TiHfCN (R3m, no. 160), +0.5% strain applied along the [112̄0] axis by PET-MAD-S 1.6 (machine-learned potential) => V/N 11.0 A^3/atom
BST50 (BaSrTi₂O₆) (Fm3̄m, no. 225), -1% strain applied along the [110] axis by PET-OMAD-S (machine-learned potential) => V/N 12.1 A^3/atom
CdSnSSe (P4/mmm, no. 123), at p = 3 GPa by SevenNet-0 (machine-learned potential) => V/N 23.2 A^3/atom
Cr₄PdC₂P (I4/mcm, no. 140) by PBE => V/N 10.3 A^3/atom